With DFT (r2SCAN), we obtain for BaCaPb2Sn2 (R-3m) a bulk modulus of 34 GPa.
With PBEsol+U+V (U and V by linear response), we obtain for Mg6Ni3Fe2O12 (C2) (element: Fe) a largest moment of an atom by PBEsol+U+V of 3.94 μB.
Calculations on Sn₄PoSe₃ (Pm-3m) with r2SCAN+rVV10 yield a bulk modulus of 52 GPa.
With DFT (r2SCAN), we obtain for trivanadium heptoxide (V₃O₇) (I4/mmm) a density of 3.80 g/cm³, an energy above competing phases of 3 meV/atom, a cohesive energy of 5.92 eV/atom and a states at Fermi level of 0.11 per eV per atom. Measurements on V3O7 (C2/c) find a density of 3.46 g/cm³ (single crystal, macroscopic density).
Calculations on Sr₂MgGe₂O₇ (P-42₁m) with DFT (r2SCAN) yield a shear modulus of 39 GPa and a Young's modulus of 101 GPa.
With r2SCAN+rVV10, we obtain for Cr₂SiBi (P-1) a formation energy of -0.06 eV per atom.
With GW (G0W0@HSE06), we obtain for PbMgCd₄O₂(OH)₆F₄ (Pm) a theoretical band gap of 3.58 eV.
Calculations on K₃BSe₃ (P2₁/m) with r2SCAN+rVV10 yield a density of 2.98 g/cm³, an energy above competing phases of 14 meV/atom and a cohesive energy of 3.52 eV/atom.